W(110) with one threefold-site O atom per two top-layer W atoms (2×1 periodicity), surface W atom (bonded to 10 W, and to Cl and Hf of the adsorbate; 1.1 Å below the adsorbate-free surface's top heavy atom) beside the adsorbed product of the step HfCl4 → HfCl3* + Cl*, adsorbate coverage of 0.88 per nm² | r²SCAN+rVV10 (remark: the product may have lower forms) | shortest W-W bond distance 2.56 Å | largest bonded W–W distance 3.31 Å | substrate–adsorbate bond distance d(W–Cl) 2.59 Å | substrate–adsorbate bond distance d(W–Hf) 3.26 Å